{"formula": "otherwise H-terminated Si(001)-(2×1) with nonrebonded SB steps", "case": "reaction SnH4(g) → SnH3* + H* (dissociative adsorption) at two neighbouring atoms of a step's edge (bare Si and bare Si), periodic surface cell, 4.73 nm²", "xc": "r2SCAN+rVV10", "zero-point correction to the adsorption energy before reaction [eV]": 0.02, "zero-point correction to the reaction energy (from the separated reactants to the product) [eV]": 0.08}